{"compound": "half-Heusler MgPtSb", "method": "r²SCAN+rVV10", "theoretical band gap [eV]": 0.00}
{"compound": "cubic Co3Si", "space_group": "Pm-3m, #221", "method": "OFR2", "theoretical band gap [eV]": 0.00, "expt.": "Co3Si (phase not stated): band gap 0 eV (metallic, no gap)"}
{"compound": "HgSe", "space_group": "R3m", "system": "on the lattice of CdSe", "method": "Hartree-Fock", "theoretical band gap [eV]": 5.70, "expt.": "unstrained HgSe (F-43m): band gap 0.0 eV (zero-gap material)"}
{"compound": "rhombohedral C5P4", "space_group": "R3c, #161", "method": "HSE06+D3(BJ)", "theoretical band gap [eV]": 3.52}
{"compound": "monoclinic Al2Si2O7", "space_group": "C2/m, #12", "method": "DD-r²SCANH", "theoretical band gap [eV]": 9.29}
{"compound": "tetragonal Ag2Al3", "space_group": "I4/mmm, #139", "method": "HISS", "theoretical band gap [eV]": 0.00}
{"compound": "hexagonal Ta4Ni3", "space_group": "P6/mmm, #191", "method": "HSEsol+SOC", "theoretical band gap [eV]": 0.00}
{"compound": "orthorhombic ordered Cs0.5Rb0.5Na0.25Li0.75S", "space_group": "Fmm2, #42", "method": "PBEsol", "theoretical band gap [eV]": 2.71}